Simulation summary

tetragonal KAlSiS4 [I-4], at 300 K | r2SCAN+rVV10 | median mean free path of heat-carrying phonons: 2.6 nm | median v_g of heat-carrying phonons: 2.2 km/s | median lifetime of the phonons responsible for heat conduction: 1.3 ps
rh-indium oxide, at 300 K | r2SCAN meta-GGA | median mean free path of heat-carrying phonons: 110 nm | median v_g of heat-carrying phonons: 3.0 km/s | median lifetime of the phonons responsible for heat conduction: 31 ps
NaTiSi2O6 [P-1], at 600 K | r2SCAN+U | median mean free path of heat-carrying phonons: 6.2 nm | median v_g of heat-carrying phonons: 3.6 km/s | median lifetime of the phonons responsible for heat conduction: 1.8 ps
CrBON [Pmc21], at 600 K | r2SCAN meta-GGA | median mean free path of heat-carrying phonons: 7.9 nm | median v_g of heat-carrying phonons: 4.2 km/s | median lifetime of the phonons responsible for heat conduction: 1.9 ps